rhombohedral ZnMn3O7 (R-3), neutral manganese antisite on the zinc site, 44 atoms per supercell by r2SCAN (remark: not the ground state) → M_tot per cell 41 Bohr magnetons, maximum local spin moment 4.033 Bohr magnetons
BaSr3Pd (Pm-3m), Ag substituting for Pd, 12.5% Ag by MS-B86bl → N(E) within ~0.4 eV of E_F 0.864 states/eV per atom
monoclinic Ge3Si7C2 (Cm), neutral missing germanium atom (next to 4 Si), 36 atoms per supercell by PBEsol → N(E) within ~0.4 eV of E_F 0.145 states/eV per atom
tetragonal Ba7Bi3O2 (I4/mmm), neutral missing bismuth atom (9-fold site), 24-atom supercell, elemental reference states by r2SCAN → E_form 4.08 eV
Rh3Ni4, (001)-cut slab, t_film ≈ 12 Å, surface ∥ parent {100}_cubic, outermost Rh → Co by PBEsol+SOC → work function Φ 4.69 eV
tetragonal Ti2MoN3 (P4/mmm) by MACE-MPA-0 (machine-learned potential) (remark: doubtful: the cell and its end members may not have kept one structure) → excess enthalpy over a mechanical mixture of Pm-3m MoN and Pm-3m TiN -52.83 meV/atom
monoclinic MoCu5 (P2/m) by vdW-DF-C09 → N(E) within ~0.4 eV of E_F 0.550 states/eV per atom
trigonal SrSiV2O8 (P-3), (10-10) face, 9.2-Å-thick slab by HISS → ionisation energy 10.21 eV
monoclinic Sc2PdZn6 (C2/m), (1 1 0) face, 9.5-Å-thick slab by BLYP → calculated bandgap 0.00 eV
Ga3S4 (C2/m) by r2SCAN+D3(BJ) → V/N 18.3 Å³/atom
rhombohedral Ni4Ga3Ge (R3), neutral gallium antisite on the nickel site (next to 6 Ga, 1 Ge and 6 Ni), 32 atoms per supercell by HSE06 → N(E) within ~0.4 eV of E_F 0.244 states/eV per atom
AuZn2Ga, (110)-cut slab, thickness ≈ 7 Å, Hf substituted for the outermost Au by rMS-RPBEl → N(E) within ~0.2 eV of E_F 0.505 states/eV per atom